## molybdenum (Im$\bar{3}$m), ordered Hf-for-Mo substitution (1 per 16 Mo sites), uncharged Mo$_{15}$Hf ordered cell, symmetry Pm-3m, pulled along [100] under uniaxial stress
r2SCAN meta-GGA results
separation of the neighboring molybdenum atoms pulled apart most under tensile loading to 0% strain: 3.209 Å
separation of the neighboring molybdenum atoms pulled apart most under tensile loading to 1% strain: 3.244 Å
separation of the neighboring molybdenum atoms pulled apart most under tensile loading to 2.5% strain: 3.297 Å
separation of the neighboring molybdenum atoms pulled apart most under tensile loading to 5% strain: 3.387 Å
separation of the neighboring molybdenum atoms pulled apart most under tensile loading to 7.5% strain: 3.479 Å
separation of the neighboring molybdenum atoms pulled apart most under tensile loading to 10% strain: 3.574 Å